First-principles data

[HSE] monoclinic In-Zn-Al compound InZn4Al2 (space group C2/m): density of states within about 0.2 eV of the Fermi level = 0.258 states/eV per atom
[BEEF-vdW] rhombohedral ordered GaP0.5Sb0.5 (space group R3m), -2.4% axial strain in the [0001] direction: density of states within about 0.2 eV of the Fermi level = 0.052 states/eV per atom, energy relative to the unstrained cell = 5.290 meV/atom, uniaxial stress, positive in tension = -2.680 GPa
[HSE] trigonal W2TiSiC4 (space group P3m1): density of states within about 0.2 eV of the Fermi level = 0.359 states/eV per atom
[GGA-PBEsol] Cu2Al3 (space group P-3m1), -1% uniaxial strain along [11-20]: density of states within about 0.2 eV of the Fermi level = 0.248 states/eV per atom, energy relative to the unstrained cell = 0.577 meV/atom, uniaxial stress, positive in tension = -1.332 GPa
[vdW-DF-C09] LaSiGe (space group P6/mmm): density of states within about 0.2 eV of the Fermi level = 0.693 states/eV per atom
[r²SCAN+SOC] trigonal ordered PbGe0.5Sn0.5 (space group P3m1), -1.6% (0001) biaxial strain: density of states within about 0.2 eV of the Fermi level = 0.160 states/eV per atom
[HISS+SOC] Ta2GaC MAX phase (space group P63/mmc): density of states within about 0.2 eV of the Fermi level = 0.321 states/eV per atom
[optB88-vdW] tetragonal Y-Cu-Al compound Y2CuAl (space group P4/mmm): density of states within about 0.2 eV of the Fermi level = 0.716 states/eV per atom, mean Fermi velocity = 3.280 10⁵ m/s
[HISS] tetragonal LaMo2Si2N (space group I4/mmm): density of states within about 0.2 eV of the Fermi level = 0.152 states/eV per atom
[GGA-PBEsol] trigonal ordered In0.25Ga0.75P0.5Sb0.5 (space group P3m1), +3% (0001) biaxial strain: density of states within about 0.2 eV of the Fermi level = 0.056 states/eV per atom, energy relative to the unstrained cell = 18.30 meV/atom, mean in-plane stress, positive in tension = 3.619 GPa
[r²SCAN] cubic Sc-Ir-Co compound ScIrCo4 (space group F-43m): density of states within about 0.2 eV of the Fermi level = 0.787 states/eV per atom, spin polarisation near the Fermi level = -61.97 %, largest spin moment on one atom = 1.906 μB
[HSE] tetragonal Hf-Mn compound Hf2Mn (space group I4/mmm): density of states within about 0.2 eV of the Fermi level = 0.882 states/eV per atom, mean Fermi velocity = 3.174 10⁵ m/s, shear modulus (Hill average) = 75.04 GPa, Young's modulus (Hill average) = 188.6 GPa, elastic constant C11 = 280.4 GPa, elastic constant C12 = 60.16 GPa
[WC] Hf2VPt (space group Fm-3m): density of states within about 0.2 eV of the Fermi level = 0.931 states/eV per atom, mean Fermi velocity = 2.799 10⁵ m/s, spin polarisation near the Fermi level = -58.88 %, largest spin moment on one atom = 1.108 μB
[TM] tetragonal V-Pd-Au compound VPd2Au (space group P4/mmm), -0.75% axial strain in the [100] direction: density of states within about 0.2 eV of the Fermi level = 0.860 states/eV per atom, mean Fermi velocity = 4.192 10⁵ m/s, energy relative to the unstrained cell = 0.820 meV/atom, uniaxial stress, positive in tension = -2.094 GPa
[AM05] rhombohedral yttrium indium phosphide (Y2InP) (space group R-3m) (remark: doubtful: the average over energy may be far from the value at the Fermi level itself, and can even change the other way): density of states within about 0.2 eV of the Fermi level = 0.503 states/eV per atom
[OFR2] orthorhombic zirconium cadmium nitride (Zr2CdN) (space group Cmcm): density of states within about 0.2 eV of the Fermi level = 0.512 states/eV per atom
[r²SCAN] Lu2MnCo2 (space group Immm), on the lattice of Y2MnCo2: density of states within about 0.2 eV of the Fermi level = 0.806 states/eV per atom, spin polarisation near the Fermi level = -33.69 %, largest spin moment on one atom = 3.733 μB
[r²SCAN+SOC] tetragonal V-Zn-Ga compound VZnGa2 (space group P4/mmm): density of states within about 0.2 eV of the Fermi level = 0.514 states/eV per atom, largest spin moment on one atom = 1.240 μB, largest orbital moment on one atom, in size = 0.027 μB
[rVV10] monoclinic Y4PNS2 (space group P2/m): density of states within about 0.2 eV of the Fermi level = 0.306 states/eV per atom
[rMS-RPBEl] La2Bi (space group I4/mmm): density of states within about 0.2 eV of the Fermi level = 1.334 states/eV per atom
[r²SCAN] trigonal La-Mg-Ag-In compound LaMgAg2In2 (space group P-3m1): density of states within about 0.2 eV of the Fermi level = 0.564 states/eV per atom, Drude plasma energy (mean over directions) = 4.749 eV, Drude plasma energy (in the basal plane) = 4.986 eV, Drude plasma energy (along c) = 4.236 eV, resistivity times mean free path, ρλ (mean over directions) = 13.87 10⁻¹⁶ Ω m², resistivity times mean free path, ρλ (in the basal plane) = 12.86 10⁻¹⁶ Ω m²
[HSE] Ti4N2PSe (space group P-6m2): density of states within about 0.2 eV of the Fermi level = 0.302 states/eV per atom
[HSE] monoclinic titanium tantalum vanadium carbide (TiTa2VC2) (space group Pm): density of states within about 0.2 eV of the Fermi level = 0.271 states/eV per atom
[DFT-LDA] rhombohedral vanadium molybdenum chromium oxide (VMo2CrO6) (space group R3): density of states within about 0.2 eV of the Fermi level = 0.445 states/eV per atom
[SCAN] trigonal Ni-Au-Pb compound NiAuPb2 (space group P-3m1), -3.6% (10-10) biaxial strain: density of states within about 0.2 eV of the Fermi level = 0.463 states/eV per atom, mean Fermi velocity = 8.181 10⁵ m/s
[DFT-LDA] ZrSnNi4 (space group F-43m), at 2.5 GPa: density of states within about 0.2 eV of the Fermi level = 0.971 states/eV per atom
[HSE] V2WMo (space group Fm-3m), at 6 GPa: density of states within about 0.2 eV of the Fermi level = 0.601 states/eV per atom, mean Fermi velocity = 7.327 10⁵ m/s
[r²SCAN+rVV10] trigonal titanium tin telluride (TiSnTe4) (space group P3m1), +0.75% (0001) biaxial strain: density of states within about 0.2 eV of the Fermi level = 0.433 states/eV per atom, energy relative to the unstrained cell = 0.660 meV/atom, mean in-plane stress, positive in tension = 0.557 GPa
[HSE] hexagonal Nb4AlSiN2 (space group P-6m2): density of states within about 0.2 eV of the Fermi level = 0.313 states/eV per atom
[HSE] tetragonal Co-Au compound CoAu3 (space group P4/mmm) (remark: not the ground state): density of states within about 0.2 eV of the Fermi level = 0.241 states/eV per atom, spin polarisation near the Fermi level = -10.26 %, largest spin moment on one atom = 2.465 μB
[optB88-vdW] tetragonal Zr-Zn-Ga compound Zr2ZnGa (space group P4/mmm), keeping the Zr2ZnAl lattice: density of states within about 0.2 eV of the Fermi level = 0.762 states/eV per atom, mean Fermi velocity = 3.548 10⁵ m/s
[r²SCAN] orthorhombic titanium vanadium carbide (TiV2C2) (space group Immm): density of states within about 0.2 eV of the Fermi level = 0.379 states/eV per atom